Computed values

Cd<sub>2</sub>O<sub>4</sub>SnZn in Pmm2 by PBE → volume 16 Å³ per atom
Si2CGe in P-4m2 by PET-OMAD-S (machine-learned potential) → volume 15 Å³ per atom